Computed values

| Formula | Symmetry | Theory | Remark | Formation energy [eV/atom] |
|---|---|---|---|---|
| ZrLa2MgO6 | R-3, #148 | HSE06 hybrid DFT | - | -3.48 |
| C6H6INO | P21, #4 | r2SCAN+D3(BJ) | - | -0.17 |
| Zr2TiWN4 | C2/m | rMS-RPBEl | doubtful: it includes the strain energy of another functional's geometry | -1.14 |
| V3BC3 | Imm2, #44 | HSE06 hybrid DFT | - | -0.07 |